Simulation summary

| formula | case | method | remark | segregation energy from a substitutional site in bulk NiSi2 (negative if bound) [eV] |
|---|---|---|---|---|
| Cu_Ni substitution at the CSL Σ5 (210)[001] symmetric tilt boundary in CaF2-structured NiSi2 | on the Ni site under the strongest compression, 1 solute/1.30 nm² | DFT (r2SCAN) | not checked against measurements | -0.28 |